Task: estimate the OFR2 result for a neutral Al interstitial in CaPtAuAl2 (space group P4/nmm) (30-atom cell).
Answer: mean density of states in a window of roughly ±0.4 eV centred on E_F 0.435 states/eV per atom

Q: What does mBEEF give for Nb_Zr× in ZrNb5N6 (space group R32) (48-atom cell)?
A: The mean density of states in a window of roughly ±0.4 eV centred on E_F is 0.273 states/eV per atom.

Task: estimate the GGA-PBEsol result for V_Sn× in Sc3Ir2NiSn3 (space group P31m) (27-atom cell).
Answer: mean density of states in a window of roughly ±0.4 eV centred on E_F 0.476 states/eV per atom

Q: What does r²SCAN+SOC give for a neutral C interstitial in MoN (space group Pm-3m) (24-atom cell)?
A: The mean density of states in a window of roughly ±0.4 eV centred on E_F is 0.331 states/eV per atom.